r2SCAN predicts that Cm2GeMoO8 (I-4) has a ΔH_f of -2.77 eV per atom.
r2SCAN gives Co1 Pd1 Rh2 (R3m) a ΔH_f of 0.03 eV per atom.
r2SCAN predicts that Mn1 Sc3 Se6 (R3) has a ΔH_f of -1.58 eV per atom.
r²SCAN+rVV10 predicts that RbHg2F (Cmcm) has a ΔH_f of -1.33 eV per atom.
r2SCAN predicts that La3 Np1 O8 (Cmcm) has a ΔH_f of -3.42 eV per atom.
r2SCAN predicts that Al9 Ca1 Ni1 (P6_3/mmc) has a ΔH_f of -0.25 eV per atom.
r²SCAN+rVV10 gives LiSrYSe3 (C2/m) a ΔH_f of -2.09 eV per atom.
r²SCAN+rVV10 predicts that Er3 K3 Np1 S8 (R-3m) has a ΔH_f of -2.12 eV per atom.
r2SCAN gives NaZn5 (P6/mmm) a ΔH_f of -0.07 eV per atom.
r²SCAN+rVV10 gives C15H14F2N2Si (P-1) a ΔH_f of -0.21 eV per atom.
r2SCAN predicts that O8 Rh1 Ru1 Sr2 (P1) has a ΔH_f of -1.57 eV per atom.
r2SCAN gives Li3EuMnN3 (R-3) a ΔH_f of -0.80 eV per atom.